Computed values

the reaction TiCl4(g) + 2 SiHCl3(g) + 4 H2(g) → TiSi2(s) + 10 HCl(g) by CCSD(T) with measured sublimation enthalpies and rev-vdW-DF2's formation energy of the solid -> reaction enthalpy at 298 K 6.74 eV
amorphous Ga2O3, Ga atom (neighbours O at 1.82, 1.83, 1.87 and 1.88 Å; nearest metal Ga at 2.90 Å; 4.58 Å from the defect) at an O vacancy holding one H (charge 0; as H on metal; the missing O was bonded to 4 Ga; nearest metals Ga at 1.6 Å, Ga at 2.0 Å, Ga at 2.2 Å, Ga at 2.2 Å and Ga at 3.3 Å) by HSE06 on r2SCAN geometries (remark: a learned potential made the glass; it may ionize in a larger cell; this form is never the stable one in HSE06) -> net s spin on the atom (in its PAW sphere) 0.005 electrons, net p spin on the atom (in its PAW sphere) 0.005 electrons, net d spin on the atom (in its PAW sphere) 0.001 electrons
amorphous ternary oxide containing gallium and zinc in a mole ratio of 1 to 5, Ga atom (with a share of the trapped electrons; neighbours O at 1.81, 1.87 and 1.90 Å; nearest metal Zn at 2.40 Å; 4.15 Å from the defect) at interstitial H (charge -1; as a hydroxyl; nearest metals Zn at 2.2 Å, Ga at 2.3 Å, Zn at 2.5 Å, Zn at 2.6 Å and Zn at 2.7 Å) by r2SCAN meta-GGA (remark: such values missed their lab check; a learned potential made the glass; metals trap two of the electrons, and in HSE06 such forms are almost never as stable as charge +1; includes a lasting rearrangement of the glass) -> quadrupole coupling C_Q of ⁷¹Ga 21.2 MHz, field-gradient asymmetry η 0.72
monoclinic HfO2 [P21/c], interstitial Fe, charge +2, spin 2, about Ci symmetry, nucleus: Fe with 4 O at 1.94 to 1.98 Å and 2 Hf at 2.54 Å, part of the defect and with the most spin by HSE06 hybrid DFT -> net spin on the atom (in its Voronoi cell) 3.617 electrons, net s spin on the atom (in its PAW sphere) 0.025 electrons, net p spin on the atom (in its PAW sphere) 0.016 electrons, net d spin on the atom (in its PAW sphere) 3.536 electrons